At the r2SCAN+D3(BJ)-ATM level, AgSSeY in Cmm2, No. 35 shows an energy relative to the P21 phase of 0.23 meV/atom.